Compound & Space group & Case & Functional & Remark & Result \\
\hline
SiC & P63mc & interstitial Na at the C core of the Frank partial of vacancy type, 4H polytype, Burgers vector 1/4[0001], line along ⟨11-20⟩, fault plane (0001), lowest core structure found, one defect per 12.3 Å of line & HSE06 on r2SCAN geometries & the same calculation in r2SCAN missed its lab check in Si; the clean core has a lower form, which was corrected for; the core shifts or is rebuilt, so it depends on the defects' spacing & defect–dislocation binding energy at E$_{F}$ = E$_{V}$ + 0.74 eV, positive for attraction 4.18 eV; defect–dislocation binding energy at E$_{F}$ = E$_{V}$ + 2.27 eV, positive for attraction 4.83 eV \\
indium monophosphide & F$\bar{4}$3m & substitutional Ni on the In site at a perfect screw dislocation, Burgers vector 1/2⟨110⟩, line along ⟨110⟩, core structure: glide set, reconstructed with a double period, one defect per 16.7 Å of line & HSE06 on r2SCAN geometries & the same calculation in r2SCAN missed its lab check in Si & segregation energy from the bulk (charge state -1) to the dislocation core (charge state 0), Fermi level at mid-gap, sign chosen so that positive means attraction 0.79 eV; dislocation binding energy of the defect with charge 0, positive if attractive 1.24 eV; dislocation binding energy of the defect with charge -1, positive if attractive 0.16 eV \\